Simulation summary

- tetragonal AlPd₁₂Sn₃ in P4/mmm: r2SCAN worst-axis resistivity scaling figure of merit ρ_0 × λ 21.9 ×10⁻¹⁶ Ω m²